Calculated properties

When SrIn2SnO6 (R-3, #148) (+0.5% biaxial strain in the (0001) plane) is calculated with r2SCAN, the mean electron mass is 0.34 electron masses.
We ran r2SCAN on YTaO4 (yttrium tantalate) (P-4m2, #115) (at 10 GPa) (remark: doubtful) and found that its mean electron mass is 0.90 electron masses.
We ran r2SCAN on BiScO3 (bismuth scandate) (R3m, #160) and found that its mean electron mass is 0.34 electron masses.
When PtSiS (Pca21) is calculated with HSE06, the mean electron mass is 0.27 electron masses.